Simulation summary

[PBE] gallium arsenide, under biaxial strain of +2% in the (001) plane: lowest optical phonon frequency at Γ (imaginary shown as negative) = 243.4 cm^-1
[Stillinger-Weber (force field)] CdHgSSe [P3m1, #156], uniaxial strain ∥ [11-20]: -1.5%: lowest optical phonon frequency at Γ (imaginary shown as negative) = 67.50 cm^-1
[PBEsol] ZrSiGe2 [P-4m2, #115]: lowest optical phonon frequency at Γ (imaginary shown as negative) = -39.02 cm^-1
[PBEsol] CdZnSeTe [P3m1, #156], under biaxial strain of +0.5% in the (0001) plane: lowest optical phonon frequency at Γ (imaginary shown as negative) = 34.68 cm^-1
[PBE] ZrSSe, two-dimensional crystal: lowest optical phonon frequency at Γ (imaginary shown as negative) = 104.9 cm^-1
[SevenNet-l3i5 (machine-learned potential)] Ca3CdO4 [P4/mmm, #123]: lowest optical phonon frequency at Γ (imaginary shown as negative) = 97.23 cm^-1
[PBEsol] LiSbTe2 [P-3m1, #164], uniaxial strain ∥ [0001]: -3%: lowest optical phonon frequency at Γ (imaginary shown as negative) = 69.24 cm^-1
[SevenNet-0 (machine-learned potential)] BaCaHf2O6 [P4/mmm, #123]: lowest optical phonon frequency at Γ (imaginary shown as negative) = -122.8 cm^-1
[MACE-MPA-0 (machine-learned potential)] indium nitride, under biaxial strain of -0.75% in the (11-20) plane: lowest optical phonon frequency at Γ (imaginary shown as negative) = 90.29 cm^-1
[optB88-vdW] germanium disulfide [Pa-3, #205]: lowest optical phonon frequency at Γ (imaginary shown as negative) = -43.90 cm^-1
[PBE+D3(BJ)] molybdenum sulfide selenide [P-3m1, #164], (0001) biaxial strain, ε∥ = +3.6%, ε⊥ = 0: lowest optical phonon frequency at Γ (imaginary shown as negative) = 27.02 cm^-1
[MACE-MPA-0 (machine-learned potential)] YGaO3 [C2/m]: lowest optical phonon frequency at Γ (imaginary shown as negative) = -104.2 cm^-1
[PET-MAD-S 1.6+D3(BJ) (machine-learned potential)] ferroelectric lithium tantalate [R3c, #161], +1.5% [11-20] uniaxial strain, lateral dimensions fixed: lowest optical phonon frequency at Γ (imaginary shown as negative) = 142.3 cm^-1
[r2SCAN] wurtzite boron phosphide [P63mc, #186], under biaxial strain of -0.5% in the (0001) plane: lowest optical phonon frequency at Γ (imaginary shown as negative) = 225.1 cm^-1
[PET-OMat-S (machine-learned potential)] MgCuW2O8 [P2, #3]: lowest optical phonon frequency at Γ (imaginary shown as negative) = 100.3 cm^-1
[PBEsol] Pt3Bi2 [P-3m1, #164]: lowest optical phonon frequency at Γ (imaginary shown as negative) = 58.82 cm^-1
[PET-MAD-S 1.6 (machine-learned potential)] niobium phosphide [I41md, #109], +3% [001] uniaxial strain, lateral dimensions fixed: lowest optical phonon frequency at Γ (imaginary shown as negative) = 169.3 cm^-1
[PBE] NiSi [P213], on the lattice of IrSi: lowest optical phonon frequency at Γ (imaginary shown as negative) = 72.80 cm^-1
[EAM (force field)] Ti2TaCo6Pt3 [Pmm2, #25]: lowest optical phonon frequency at Γ (imaginary shown as negative) = 67.99 cm^-1
[PBE+D3(BJ)] InGa3Se2S2 [P3m1, #156], uniaxial strain ∥ [1-100]: -3%: lowest optical phonon frequency at Γ (imaginary shown as negative) = 17.99 cm^-1
[PET-OMat-S (machine-learned potential)] magnesium plumbide [Fm-3m, #225], same cell size and shape as Mg2Sn: lowest optical phonon frequency at Γ (imaginary shown as negative) = 176.5 cm^-1
[PBE] In2GaAlSb4 [P3m1, #156]: lowest optical phonon frequency at Γ (imaginary shown as negative) = 28.84 cm^-1
[SevenNet-0 (machine-learned potential)] Pt10GaAlP2 [Pmmm]: lowest optical phonon frequency at Γ (imaginary shown as negative) = 29.31 cm^-1
[PBEsol] Au2AlSn [P-6m2, #187], uniaxial strain ∥ [0001]: -2.25%: lowest optical phonon frequency at Γ (imaginary shown as negative) = 43.89 cm^-1